DFT results

crystal; case; method; remark; result
pristine Co(0001); "C atom (in C7H10Pt; bonded to H, 2 C and Pt) of reacted Pt(MeCp)Me3 (split into C7H10Pt (on Co) and 2 × CH3 (on Co)), surface coverage 1.19 nm⁻²"; RPBE ΔSCF on r²SCAN+rVV10 geometries; "not checked against measurements; other products may be lower"; core-level C 1s binding-energy shift (relative to C bonded to H, 2 C and Pt in gaseous Pt(MeCp)Me3, 1.43, 1.43 and 2.33 Å from its heavy neighbours, after adding the adsorbate-free surface's work function) -0.91 eV
4H-silicon carbide; interstitial F (F_i), 4H polytype, charge -1, atom: C with 4 Si at 1.84 to 1.94 Å and 1 F at 2.29 Å, 2.3 Å from the defect; r²SCAN ΔSCF; such values missed their lab check; "carbon 1s core-electron binding energy minus its value at the same site in the defect-free lattice -0.82 eV; C 1s binding energy minus its site-averaged value in the defect-free lattice -0.79 eV; initial-state C 1s binding-energy shift with respect to the corresponding site in the pristine crystal -0.82 eV; core-hole screening component of the carbon 1s XPS chemical shift vs. the same crystallographic site in the defect-free crystal 0.00 eV"
H/Si(100)-(2×1) (1 ML, one H per dimer atom); "C atom (in C3H6O2; bonded to 3 H and C) of reacted EtCOOH (inserted into a surface Si-Si bond), surface coverage 0.85 nm⁻²"; HSE06 ΔSCF on r²SCAN+rVV10 geometries; "not checked against measurements; other products may be lower"; core-level C 1s binding-energy shift (relative to C bonded to 3 H and C in gaseous EtCOOH) -0.99 eV
bare Mo(110); "C atom (bonded to 3 H and Si; one of 3 alike) of intact adsorbed SiMe3(NEt2), coverage 0.89 per nm²"; r²SCAN ΔSCF on r²SCAN+rVV10 geometries; not checked against measurements; "core-level C 1s binding-energy shift (relative to C bonded to 3 H and Si in gaseous SiMe3(NEt2), after adding the adsorbate-free surface's work function) -0.64 eV; initial-state part of the C 1s shift (relative to C bonded to 3 H and Si in gaseous SiMe3(NEt2), after adding the adsorbate-free surface's work function) 1.66 eV; final-state (screening) part of the C 1s shift (relative to C bonded to 3 H and Si in gaseous SiMe3(NEt2), after adding the adsorbate-free surface's work function) -2.30 eV"
a-Al2O3 (7.2 OH/nm²); "C atom (bonded to 3 H and C; one of 2 alike) of intact adsorbed HNEt2, surface coverage 0.90 nm⁻²"; r²SCAN ΔSCF on r²SCAN+rVV10 geometries; "not checked against measurements; one small patch, and a learned potential made the glass; the surface is metastable, as it has a lower form"; "core-level C 1s binding-energy shift (relative to C bonded to 3 H and C in gaseous HNEt2) -0.17 eV; initial-state part of the C 1s shift (relative to C bonded to 3 H and C in gaseous HNEt2) 0.70 eV; final-state (screening) part of the C 1s shift (relative to C bonded to 3 H and C in gaseous HNEt2) -0.87 eV"
a-HfO2 (6.7 OH/nm²); "C atom (bonded to 2 H, C and Al; one of 3 alike) of intact adsorbed AlEt3, surface coverage 0.84 nm⁻²"; PBEsol ΔSCF on r²SCAN+rVV10 geometries; "not checked against measurements; one small patch, and a learned potential made the glass"; carbon 1s core-electron binding energy shift (ΔCEBE) from C bonded to 2 H, C and Al in an isolated Al(C₂H₅)₃ molecule -1.92 eV
pristine Cu(111); "C atom (in CH3; bonded to 3 H, and to 3 Cu of the surface) of reacted (3-dimethylaminopropyl)dimethylindium (split into C6H15InN (on Cu) and CH3 (on Cu)), surface coverage 1.14 nm⁻²"; r²SCAN ΔSCF on r²SCAN+rVV10 geometries; "not checked against measurements; other products may be lower"; "core-level C 1s binding-energy shift (relative to C bonded to 3 H and In in gaseous InMe2(dmp), after adding the adsorbate-free surface's work function) -0.18 eV; initial-state part of the C 1s shift (relative to C bonded to 3 H and In in gaseous InMe2(dmp), after adding the adsorbate-free surface's work function) 2.50 eV; final-state (screening) part of the C 1s shift (relative to C bonded to 3 H and In in gaseous InMe2(dmp), after adding the adsorbate-free surface's work function) -2.68 eV"
α-cristobalite SiO2(101) with 4.9 Q³ silanols/nm²; "C atom (in C4H13N2OZr; bonded to 3 H and N; C-N 1.47 Å; one of 3 alike) of the adsorbed product of the step O-Zr(NMe2)3* + H2O → O-Zr(NMe2)2(OH)* + HNMe2 (earlier: Zr(NMe2)4 binds at O-H and loses NMe2 as HNMe2), surface coverage 0.61 nm⁻²"; PBEsol ΔSCF on r²SCAN+rVV10 geometries; "not checked against measurements; the product may have lower forms"; binding-energy shift of the C 1s photoelectron peak relative to the C site bonded to 3 H and N in the gas-phase TDMAZ precursor 0.05 eV
hydroxylated wurtzite ZnO(0001) (5.6 bridging OH/nm²); "C atom (in C2H3O2; bonded to 2 O and C) of reacted acetic acid (split into C2H3O2 (on Zn) and H (on O)), surface coverage 0.92 nm⁻²"; PBEsol ΔSCF on r²SCAN+rVV10 geometries; "not checked against measurements; the slab has an unscreened polarization field; other products may be lower; less sure, as electrons probably drifted into a level that the hole pulls down"; C 1s core-electron binding energy shift (ΔCEBE) relative to C bound to 2 O and C in an isolated AcOH molecule -3.41 eV
clean (110)-oriented RuAl surface; "C atom (in CH3; bonded to 3 H, and to 2 Ru and Al of the surface) of reacted ZnMe2 (split into CH3Zn (on Ru) and CH3 (on Al and Ru)), surface coverage 1.00 nm⁻²"; PBEsol ΔSCF on r²SCAN+rVV10 geometries; "not checked against measurements; other products may be lower"; core-level C 1s binding-energy shift (relative to C bonded to 3 H and Zn in gaseous ZnMe2, after adding the adsorbate-free surface's work function) -0.74 eV
a-InGaZnO4 (6.9 OH/nm²); C atom (bonded to H, O and 2 C) of intact adsorbed AlMe2(OiPr), surface coverage 0.86 nm⁻²; PBEsol ΔSCF on r²SCAN+rVV10 geometries; "not checked against measurements; one small patch, and a learned potential made the glass; the surface is metastable, as it has a lower form; a bond of the surface opens"; carbon 1s core-electron binding energy shift (ΔCEBE) relative to C bonded to H, O and 2 C in gaseous (CH3)2AlOCH(CH3)2 -0.58 eV
β-silicon nitride; Ge-for-Si substitution complexed with a C-for-Si substitution (Ge_Si–C_Si), charge 0, atom: C with 4 N at 1.50 to 1.56 Å, part of the defect; PBEsol ΔSCF on r²SCAN geometries; such values missed their lab check; C 1s binding energy minus that of carbon substituting for silicon in charge state 0 0.01 eV
pristine Ru(0001); "C atom (bonded to 3 H and Al, and to Ru of the surface; C-Al 2.11 Å, C-surface Ru 2.34 Å) of intact adsorbed AlMe3, surface coverage 0.99 nm⁻²"; RPBE ΔSCF on r²SCAN+rVV10 geometries; "not checked against measurements; at best metastable, as a reacted form is lower"; ΔEB(C 1s) relative to C bound to 3 H and Al in gaseous Me3Al, after adding the work function Φ of the adsorbate-free surface -0.56 eV
AlN(10-10) fully covered with Al-NH2 and N-H groups (one NH2 per top Al, one H per top N); "C atom (in C4H10AlO; bonded to 3 H and C; one of 2 alike) of the adsorbed product of the step N-H* + AlMe2(OiPr) → N-AlMe(OiPr)* + CH4, surface coverage 1.08 nm⁻²"; PBEsol ΔSCF on r²SCAN+rVV10 geometries; "not checked against measurements; the product may have lower forms"; chemical shift of the C 1s binding energy against C with 3 H and one C as neighbours in the free AlMe2(OiPr) molecule -1.12 eV
pristine W(110); "C atom (bonded to 3 H and N; one of 4 alike) of intact adsorbed SiMe2(NMe2)2, surface coverage 0.88 nm⁻²"; r²SCAN ΔSCF on r²SCAN+rVV10 geometries; "not checked against measurements; at best metastable, as a reacted form is lower"; "C 1s XPS chemical shift vs. C bonded to 3 H and N in BDMADMS vapor with the adsorbate-free surface's work function added -0.20 eV; initial-state part of the C 1s shift (relative to C bonded to 3 H and N in gaseous SiMe2(NMe2)2, after adding the adsorbate-free surface's work function) 2.25 eV; final-state (screening) part of the C 1s shift (relative to C bonded to 3 H and N in gaseous SiMe2(NMe2)2, after adding the adsorbate-free surface's work function) -2.45 eV"
clean (110)-oriented NiAl surface; "C atom (bonded to 3 H and N; C-N 1.48 Å; one of 5 alike) of intact adsorbed Al(NMe2)3, surface coverage 1.08 nm⁻²"; r²SCAN ΔSCF on r²SCAN+rVV10 geometries; not checked against measurements; "core-level C 1s binding-energy shift (relative to C bonded to 3 H and N in gaseous Al(NMe2)3, after adding the adsorbate-free surface's work function) -0.84 eV; initial-state part of the C 1s shift (relative to C bonded to 3 H and N in gaseous Al(NMe2)3, after adding the adsorbate-free surface's work function) 1.17 eV; final-state (screening) part of the C 1s shift (relative to C bonded to 3 H and N in gaseous Al(NMe2)3, after adding the adsorbate-free surface's work function) -2.01 eV"